First-principles data

According to GGA-PBEsol, tetragonal NaGaTe2 in I4/mcm, #140 has a ΔE$_f$ of -0.57 eV atom⁻¹.
According to MACE-MPA-0 (machine-learned potential), ordered Cd$_{0.25}$Zn$_{0.75}$O in Cm, monoclinic has a ΔE$_f$ of -1.44 eV atom⁻¹.
At the PET-OMat-S (machine-learned potential) level, ordered In$_{0.5}$Ga$_{0.5}$As$_{0.5}$P$_{0.5}$ in Pmc2$_1$, orthorhombic shows a ΔE$_f$ of -0.29 eV atom⁻¹.
At the PW91 level, a nanosheet of HfSeTe in P3m1, trigonal (number of layers: 1) (remark: doubtful: it includes the strain energy of another functional's geometry) shows a ΔE$_f$ of -1.09 eV atom⁻¹.
At the r²SCAN level, YMn6SnSi3Ge2 in P-6m2 (remark: doubtful: it includes the strain energy of another functional's geometry) shows a ΔE$_f$ of -0.27 eV atom⁻¹.
According to rSCAN, CaHgF$_4$ in Cmmm, orthorhombic (remark: doubtful: it includes the strain energy of another functional's geometry) has a ΔE$_f$ of -2.89 eV atom⁻¹.
According to GGA-PBE, PtNiSi$_2$ in P4mm, tetragonal has a ΔE$_f$ of -0.45 eV atom⁻¹.
According to MACE-MPA-0 (machine-learned potential), Si4GeSn3 in R3m has a ΔE$_f$ of 0.14 eV atom⁻¹.
According to GGA-PBEsol, ordered SnSe$_{0.25}$S$_{1.75}$ in R3m, rhombohedral has a ΔE$_f$ of -0.43 eV atom⁻¹.
At the SevenNet-l3i5+D3(BJ) (machine-learned potential) level, YTaBr$_8$ in P2, monoclinic shows a ΔE$_f$ of -1.48 eV atom⁻¹.
According to rev-vdW-DF2, a nanosheet of SnPtS$_2$Se$_2$ in Pm, monoclinic (number of layers: 1) (remark: doubtful: it includes the strain energy of another functional's geometry) has a ΔE$_f$ of -0.32 eV atom⁻¹.
At the PET-OMAD-S (machine-learned potential) level, a nanosheet of ordered Zr$_{1.5}$Ti$_{0.5}$Te$_2$P shows a ΔE$_f$ of -1.10 eV atom⁻¹.